Computed values

* orthorhombic As₂RhRu [Pmn2₁, no. 31], pair: Rh Ru: a learned potential, in random cells that it relaxed and DFT didn't MLIP ordering energy (MLIP-relaxed cells, no DFT relaxation) -4 meV per atom
* rhombohedral NaSb₂Sn₂ [R3̄m, no. 166], pair: Sb Sn: a learned potential, in random cells that it relaxed and DFT didn't MLIP ordering energy (MLIP-relaxed cells, no DFT relaxation) 93 meV per atom
* tetragonal Al₂BaIn₂ [I4/mmm, no. 139], pair: Al In: a learned potential, in random cells that it relaxed and DFT didn't MLIP ordering energy (MLIP-relaxed cells, no DFT relaxation) 8 meV per atom